Simulation summary

Compound, Space group, Case, experiment, Theory, Remark, Result
trigonal CaCu2Pb2Sc, "P-3m1, No. 164", -, -, r2SCAN+SOC, -, ΔEf -0.40 eV per atom
AlHf2N MAX phase, -, -, -, PET-OMat-S (machine-learned potential), -, ΔEf -1.11 eV per atom
orthorhombic BeHgS3Zn, "Imm2, No. 44", "biaxial ε∥ = -0.75%, (100) plane", -, HSE, -, theoretical bandgap 2.37 eV
orthorhombic IrRu5V2, "Amm2, No. 38", -, -, r2SCAN+D3(BJ)-ATM, -, cell volume per atom 13.4 A^3/atom
3R-MoS2, -, under an applied pressure of 1 GPa, -, rev-vdW-DF2, -, wavenumber of the lowest-lying optical phonon at the Brillouin zone centre (negative if imaginary) 283.6 cm^-1
Ca2BN2Br, R-3m, on the lattice of Ca2BN2Cl, -, HSE, -, "theoretical direct gap Eg,dir 4.587 eV"
tetragonal CdCuPt2, "P4mm, No. 99", in the Pt2AuCu lattice, -, r2SCAN-L, -, mean density of states in a window of roughly ±0.2 eV centred on EF 0.467 states/eV per atom; ⟨vF⟩ 7.155 10⁵ m/s
tetragonal HfO4Si, "I4_1/amd, No. 141", -, HfO4Si (amorphous): band gap = 6.0 eV, r2SCAN0, -, theoretical bandgap 8.40 eV
monoclinic As2In4NP, "Cm, No. 8", under an applied pressure of 1 GPa, -, r²SCAN, without LO-TO splitting, highest-frequency Γ mode without LO–TO splitting 466 cm^-1
monoclinic Ge2Ru, "C2/m, No. 12", uniaxial [100] strain of -1%, -, HSE, -, strain energy per atom 1.653 meV/atom; uniaxial normal stress (compression negative) -3.458 GPa
monoclinic Ba2In3Mg, "Cm, No. 8", "biaxial ε∥ = +1.5%, (001) plane", -, SevenNet-l3i5 (machine-learned potential), -, strain energy per atom 2.252 meV/atom; mean biaxial stress (tension positive) 0.711 GPa
monoclinic GaInK2O4, "P2/m, No. 10", -, -, r²SCAN, without LO-TO splitting, highest-frequency Γ mode without LO–TO splitting 544 cm^-1